First-principles data

an O vacancy near the interface of amorphous Al2O3 on amorphous In3GaZn2O8, 2.6 Å into the amorphous In3GaZn2O8 from interface 1, at a site bonded to 3 In + 1 Zn by hybrid DFT (HSE06) (remark: one site in one model; a metastable level; the glass itself may hold the carrier; the defect moves or rebonds away from this site; not converged with the cell's size; a lower structure may be missing; this method missed its lab check) → E(+2/+1) − E$_{V}$, with E$_{V}$ of amorphous In$_{3}$GaZn$_{2}$O$_{8}$ 2.20 eV, E$_{c}$ − E(+2/+1), amorphous In$_{3}$GaZn$_{2}$O$_{8}$ 0.06 eV, E(+2/+1) − E$_{V}$, with E$_{V}$ of amorphous Al$_{2}$O$_{3}$ 2.04 eV, E$_{c}$ − E(+2/+1), amorphous Al$_{2}$O$_{3}$ 3.39 eV
oxygen-vacancy–nitrogen complex near the interface of an amorphous HfO$_{2}$ film on amorphous In$_{3}$GaZn$_{2}$O$_{8}$, a-HfO$_{2}$ side of interface 2, d = 0.0 Å by DFT (r2SCAN) (remark: one site in one model; the glass itself may hold the carrier; includes a wider rearrangement of the stack; the same calculation in HSE06 missed its lab check) → E(+4/+3) − E$_{V}$, with E$_{V}$ of amorphous In$_{3}$GaZn$_{2}$O$_{8}$ 0.28 eV, E(+3/+2) − E$_{V}$, with E$_{V}$ of amorphous In$_{3}$GaZn$_{2}$O$_{8}$ 0.43 eV, E(+2/-1) − E$_{V}$, with E$_{V}$ of amorphous In$_{3}$GaZn$_{2}$O$_{8}$ 1.11 eV